Q: What does r2SCAN ΔSCF give for a Zn atom (neighbours O at 1.97, 2.00, 2.16 and 2.17 Å; H at 1.76 Å; nearest metal Zn at 2.66 Å; 1.76 Å from the defect) at an O vacancy holding one H (charge -1; as H on metal; the missing O was bonded to 2 In and 2 Zn; nearest metals Zn at 1.9 Å, In at 1.9 Å, Zn at 2.4 Å, In at 2.6 Å and Zn at 3.0 Å) in amorphous ternary oxide containing indium and zinc in a mole ratio of 1 to 2 (remark: not checked against measurements; a learned potential made the glass; it may ionize in a larger cell; metals trap two of the electrons, and in HSE06 such forms are almost never as stable as charge +1; without the cell's charged background, about 0.2 eV higher per unit of positive charge)?
A: The core-level Zn 2p binding-energy shift (relative to its element's mean in the defect-free film) is -0.07 eV.

Q: What does LAK ΔSCF on r2SCAN geometries give for a Zn atom (neighbours O at 1.90, 1.96 and 1.97 Å; H at 1.70 Å; nearest metal Zn at 2.66 Å; 1.7 Å from the defect) at an O vacancy with one H 2.3 Å away (charge -1; as H on metal; the missing O was bonded to 2 In and 1 Zn; the metals nearest to the vacant site are In at 1.6 Å, In at 1.8 Å, Zn at 2.3 Å, Zn at 2.8 Å and Zn at 3.3 Å) in amorphous 2:1:2 indium-gallium-zinc oxide (remark: not checked against measurements; a learned potential made the glass; metals trap two of the electrons, and in HSE06 such forms are almost never as stable as charge +1; without the cell's charged background, about 0.2 eV higher per unit of positive charge)?
A: The core-level Zn 2p binding-energy shift (relative to its element's mean in the defect-free film) is -0.11 eV.